Computed values

## Bi₅NiSrNa₃ in No. 11
r²SCAN+rVV10 results
density ρ: 7.63 g/cm3
formation energy with respect to competing phases: 40 meV per atom
crystal binding energy relative to isolated atoms: 2.70 eV atom⁻¹
Fermi-level density of states: 0.45 per eV per atom

## Co5Ga8 in P4/mmm
r2SCAN results
density ρ: 7.88 g/cm3
formation energy with respect to competing phases: -2 meV per atom
crystal binding energy relative to isolated atoms: 3.77 eV atom⁻¹
Fermi-level density of states: 0.39 per eV per atom

## zircon-type VGdO₄
r2SCAN results
density ρ: 5.48 g/cm3
formation energy with respect to competing phases: -211 meV per atom
crystal binding energy relative to isolated atoms: 6.59 eV atom⁻¹
expt.: density 5.47 g/cm³ (single crystal)

## Mg₆Li₄Rb₅H₇F₁₄ in No. 65
r²SCAN+rVV10 results
density ρ: 3.37 g/cm3
crystal binding energy relative to isolated atoms: 3.85 eV atom⁻¹

## simple cubic Bi in No. 221
r²SCAN+rVV10 results
density ρ: 10.27 g/cm3
crystal binding energy relative to isolated atoms: 2.49 eV atom⁻¹
Fermi-level density of states: 0.525 per eV per atom
expt.: Bi (R-3m): cohesive energy 2.17 eV per atom (heat of sublimation); Bi (rhombohedral, R-3m): density 9.8 g/cm³ (298 K)

## LaLuB₂O₆ in No. 2
r2SCAN results
density ρ: 6.00 g/cm3
crystal binding energy relative to isolated atoms: 7.07 eV atom⁻¹

## CuLiO in No. 139
r2SCAN results
density ρ: 4.26 g/cm3
crystal binding energy relative to isolated atoms: 4.07 eV atom⁻¹

## Zn3Mn5O8 in P-4
r²SCAN+U results
density ρ: 4.89 g/cm3
formation energy with respect to competing phases: 16 meV per atom

## WTe5 in Cmcm
vdW-DF-cx results
density ρ: 7.65 g/cm3
formation energy with respect to competing phases: 160 meV per atom
Fermi-level density of states: 0.49 per eV per atom

## BaCuSi2O6 in I4/mmm
r²SCAN+U results
density ρ: 4.22 g/cm3
formation energy with respect to competing phases: 7 meV per atom

## Rb₃Ca₂Mo₂O₁₂As in No. 15
r2SCAN results
density ρ: 3.77 g/cm3
formation energy with respect to competing phases: 13 meV per atom
crystal binding energy relative to isolated atoms: 5.14 eV atom⁻¹

## WMgO₄ in No. 215
r²SCAN+U results
density ρ: 5.58 g/cm3
formation energy with respect to competing phases: 154 meV per atom
expt.: WMgO4 (P2/c): density 6.89 g/cm³

## NiLaGe₃ in No. 107
PBEsol results
density ρ: 7.53 g/cm3
formation energy with respect to competing phases: -34 meV per atom
Fermi-level density of states: 0.24 per eV per atom

## TaBi₂NaO₆ in No. 205
r2SCAN results
density ρ: 7.55 g/cm3
formation energy with respect to competing phases: 59 meV per atom
crystal binding energy relative to isolated atoms: 5.10 eV atom⁻¹

## BaSr3Zn4Sn19 in R3c
r²SCAN+rVV10 results
density ρ: 5.68 g/cm3
formation energy with respect to competing phases: 58 meV per atom
crystal binding energy relative to isolated atoms: 3.24 eV atom⁻¹

## Ga₄O₁₁As₂ in No. 1
r²SCAN+D4 results
density ρ: 4.23 g/cm3